Computed values

| Compound | Space group | System | Method | Result |
|---|---|---|---|---|
| MnPtF₆ | R3̄ | - | DFT-PBE | total magnetic moment per atom 0.0 μB per atom |
| LiCdGa3Sb4 | I222 | - | DFT-HSE06 | theoretical minimum direct band gap 0.46 eV |
| Co₃PdN | Pm3̄m | transition: Curie | PBE force theorem, mean field | mean-field Curie temperature from the magnetic force theorem 971 K |
| CsPaTe₃ | P6₃/mmc | - | r²SCAN+rVV10 | theoretical density 5.88 g/cc; decomposition energy ΔEd (compound minus competing phases) 16 meV per atom; atomization energy per atom 4.16 eV/atom |